o-HfO<sub>2</sub> (Pca2<sub>1</sub>), nitrogen-nitrogen pair (N<sub>O</sub>–N<sub>O</sub>), charge +1, spin 1/2, on the O site with 3 Hf at a mean 2.10 Å and the O site with 3 Hf at a mean 2.10 Å, about C1 symmetry, nucleus: N with 1 N at 1.37 Å and 2 Hf at 2.05 to 2.16 Å, part of the defect and with the most spin by PBEsol on HSE06 geometries (remark: the electron may be partly the host's own) -> a<sub>iso</sub>(¹⁴N) 11.9 MHz, nitrogen-14 anisotropic hyperfine parameter (A∥ − a)/2 25.1 MHz, C<sub>Q</sub>(¹⁴N) -4.27 MHz, integrated spin magnetization in the atom's Voronoi volume 0.511 electrons
h-BN (P6<sub>3</sub>/mmc), boron-boron pair (B<sub>N</sub>–B<sub>N</sub>), at the measured lattice, charge +1, spin 1/2, about Cs symmetry, nucleus: N with 3 B at 1.45 Å, 3.56 Å from the atom with the most spin, mean of 2 alike by HSE06 -> a<sub>iso</sub>(¹⁴N) 2.71 MHz, nitrogen-14 anisotropic hyperfine parameter (A∥ − a)/2 1.65 MHz, C<sub>Q</sub>(¹⁴N) 0.10 MHz, EFG asymmetry parameter η 0.05, integrated spin magnetization in the atom's Voronoi volume 0.030 electrons, integrated s spin density inside the atomic PAW sphere 0.001 electrons
AlN, gallium-vacancy pair (Ga<sub>Al</sub>–V<sub>Al</sub>), charge 0, spin 3/2, about Cs symmetry, nucleus: N with 3 Al at 1.86 Å, 3.37 Å from the atom with the most spin by r²SCAN on HSE06 geometries (remark: in a test radical the isotropic part was over 25% off the all-electron value) -> a<sub>iso</sub>(¹⁴N) 14.8 MHz, nitrogen-14 anisotropic hyperfine parameter (A∥ − a)/2 8.90 MHz
β-Si<sub>3</sub>N<sub>4</sub> (P6<sub>3</sub>/m), silver interstitial (Ag<sub>i</sub>), charge 0, spin 1/2, about C3h symmetry, nucleus: N with 3 Si at 1.73 to 1.74 Å, 5.42 Å from the atom with the most spin, mean of 6 alike by HSE06 -> a<sub>iso</sub>(¹⁴N) 1.64 MHz, nitrogen-14 anisotropic hyperfine parameter (A∥ − a)/2 0.10 MHz, C<sub>Q</sub>(¹⁴N) -2.38 MHz, EFG asymmetry parameter η 0.09, integrated spin magnetization in the atom's Voronoi volume 0.003 electrons, spin-up minus spin-down p occupation in the atom's PAW sphere 0.001 electrons
GaN, rhodium at the gallium position (Rh<sub>Ga</sub>), charge -1, spin 3/2, about C3v symmetry, nucleus: N with 4 Ga at 1.95 to 1.96 Å, 3.24 Å from the atom with the most spin by DD-PBE0 on HSE06 geometries -> a<sub>iso</sub>(¹⁴N) 1.93 MHz, nitrogen-14 anisotropic hyperfine parameter (A∥ − a)/2 0.21 MHz, C<sub>Q</sub>(¹⁴N) 0.02 MHz, integrated spin magnetization in the atom's Voronoi volume 0.015 electrons
MgO, lithium-nitrogen pair (Li<sub>Mg</sub>–N<sub>O</sub>), charge +1, spin 1/2, about C1 symmetry, nucleus: N with 1 O at 1.44 Å, 1 Li at 1.90 Å and 3 Mg at 2.01 to 2.32 Å, part of the defect and with the most spin by DD-PBE0 on HSE06 geometries (remark: this charge is never the stable one) -> a<sub>iso</sub>(¹⁴N) 27.0 MHz, nitrogen-14 anisotropic hyperfine parameter (A∥ − a)/2 38.2 MHz, C<sub>Q</sub>(¹⁴N) -8.87 MHz, integrated spin magnetization in the atom's Voronoi volume 0.739 electrons
HfZrO4 (Pc), Al on Hf's site next to N on O's site, polar orthorhombic phase, Hf and Zr in alternate (001) planes, charge -1, spin 1/2, on the O site with 2 Hf and 1 Zr at a mean 2.11 Å, about C1 symmetry, nucleus: N with 1 Al at 1.97 Å, 1 Hf at 2.23 Å and 1 Zr at 2.25 Å, part of the defect and with the most spin by PBEsol on HSE06 geometries (remark: this charge is never the stable one) -> a<sub>iso</sub>(¹⁴N) 18.0 MHz, nitrogen-14 anisotropic hyperfine parameter (A∥ − a)/2 34.5 MHz, C<sub>Q</sub>(¹⁴N) 5.36 MHz, integrated spin magnetization in the atom's Voronoi volume 0.795 electrons
baddeleyite (ZrO<sub>2</sub>), lanthanum-nitrogen pair (La<sub>Zr</sub>–N<sub>O</sub>), charge +3, spin 1/2, on the O site with 3 Zr at a mean 2.09 Å, about C1 symmetry, nucleus: N with 2 O at 1.34 to 1.36 Å, 2 Zr at 2.54 to 2.58 Å and 1 La at 3.00 Å, part of the defect and with the most spin by PBEsol on HSE06 geometries -> a<sub>iso</sub>(¹⁴N) 24.5 MHz, nitrogen-14 anisotropic hyperfine parameter (A∥ − a)/2 35.7 MHz, C<sub>Q</sub>(¹⁴N) 4.75 MHz, integrated spin magnetization in the atom's Voronoi volume 0.589 electrons
sinoite (Si<sub>2</sub>N<sub>2</sub>O), nitrogen-oxygen pair (N<sub>O</sub>–O<sub>N</sub>), charge +1, spin 1/2, about C1 symmetry, nucleus: N with 3 Si at 1.69 to 1.74 Å, 2.78 Å from the atom with the most spin by PBEsol on HSE06 geometries -> a<sub>iso</sub>(¹⁴N) 0.61 MHz, nitrogen-14 anisotropic hyperfine parameter (A∥ − a)/2 2.73 MHz, C<sub>Q</sub>(¹⁴N) -1.77 MHz, integrated spin magnetization in the atom's Voronoi volume 0.049 electrons